Calculations on HgAlSBr (P3m1) with optB88-vdW yield an atomic volume of 28 Å³ per atom.
Calculations on SnGeSi4 (I-4m2) with PET-OMat-S (machine-learned potential) yield an atomic volume of 23 Å³ per atom.
With rev-vdW-DF2, we obtain for YPtAu2 (I4/mmm) (remark: doubtful: it includes the strain energy of another functional's geometry) an enthalpy of formation of -0.8 eV per atom.
With DFT (PBEsol), we obtain for Cd2OS (Cm) an atomic volume of 20 Å³ per atom.